Calculated properties

1. InGaAs2 in P3m1: SevenNet-l3i5 (machine-learned potential) elastic modulus C44 22.64 GPa, ν_VRH 0.289, hardness (Vickers, empirical estimate) 3.710 GPa, polycrystalline longitudinal elastic wave velocity v_l 3.994 km/s, isotropic aggregate V_S 2.178 km/s, θ_D^el 241.7 K
2. YAlN2 in P3m1: PET-OMat-S (machine-learned potential) elastic modulus C44 39.33 GPa, ν_VRH 0.357, polycrystalline longitudinal elastic wave velocity v_l 6.666 km/s, isotropic aggregate V_S 3.147 km/s, θ_D^el 432.4 K
3. ordered Sn0.5Si0.5C in No. 156: PET-MAD-S 1.6 (machine-learned potential) elastic modulus C44 100.7 GPa
4. Ni4SmNaSi2 in No. 187: PET-OMat-S (machine-learned potential) elastic modulus C44 16.34 GPa, ν_VRH 0.302, polycrystalline longitudinal elastic wave velocity v_l 4.543 km/s, isotropic aggregate V_S 2.421 km/s, θ_D^el 313.5 K
5. ordered Ga0.5Al0.5As in No. 160, on the lattice of GaAlP2: LDA elastic modulus C44 31.03 GPa
6. VTaP2 in No. 123: PET-OMat-S (machine-learned potential) (remark: not the ground state) elastic modulus C44 31.39 GPa, ν_VRH 0.345
7. CaCNP in No. 160: MACE-MPA-0 (machine-learned potential) elastic modulus C44 2.07 GPa
8. wurtzite silicon carbide, started as wurtzite: PET-MAD-S 1.6 (machine-learned potential) elastic modulus C44 144.4 GPa, energy relative to the P63mc phase 10.20 meV per atom, ν_VRH 0.174, hardness (Vickers, empirical estimate) 25.90 GPa, polycrystalline longitudinal elastic wave velocity v_l 11.64 km/s, isotropic aggregate V_S 7.311 km/s; vs experimental value: SiC (phase not stated): Knoop hardness = 2600 kgf/mm² (298 K), longitudinal speed of sound = 12200 m/s (ceramic, ultrasonic pulse-echo), transverse speed of sound = 7485 m/s (ceramic); SiC (α, P63mc): Poisson's ratio = 0.16 (ceramic, 1% voids, 3.177 g/cm3)
9. AgYOS in No. 160: SevenNet-0 (machine-learned potential) elastic modulus C44 13.74 GPa, ν_VRH 0.385, polycrystalline longitudinal elastic wave velocity v_l 4.090 km/s, isotropic aggregate V_S 1.768 km/s, θ_D^el 228.7 K
10. Co3LuP2 in No. 191: PET-OMat-S (machine-learned potential) elastic modulus C44 68.59 GPa, ν_VRH 0.287, polycrystalline longitudinal elastic wave velocity v_l 5.716 km/s, isotropic aggregate V_S 3.123 km/s, θ_D^el 442.6 K
11. Ga3NAs2 in No. 119: GGA-PBEsol elastic modulus C44 58.58 GPa, ν_VRH 0.274, hardness (Vickers, empirical estimate) 7.254 GPa, polycrystalline longitudinal elastic wave velocity v_l 5.233 km/s, isotropic aggregate V_S 2.921 km/s, θ_D^el 367.2 K
12. CdPbSSe in No. 160: MACE-MPA-0 (machine-learned potential) elastic modulus C44 19.21 GPa